formula & space group & theory & remark & min. optical phonon freq. at Γ (imag. as negative) [cm-1] \\
\hline
SrCaSb & I4/mmm & LDA+SOC & - & 64.69 \\
Mo₂CrK₃O₆ & C2/m & PET-OMat-S (machine-learned potential) & not the ground state; doubtful: it relaxed to a cell whose proportions differ from the given one's by over 8% & 112.5 \\
Cd4MgS4Se & R3m & HSE06 & - & 30.34 \\
InCr₂Sc₆S₃ & C2/m & PBEsol & not the ground state & 38.95 \\
IrRuLa₄ & Cmmm & PET-OMat-S (machine-learned potential) & - & 11.90 \\
SnSeTe & P-3m1 & LDA & - & 38.02 \\
CsMgBeI5 & P1 & HSE06 & - & 19.25 \\
PdMo₂Te₃Se₃ & R3 & rVV10 & doubtful & -77.70 \\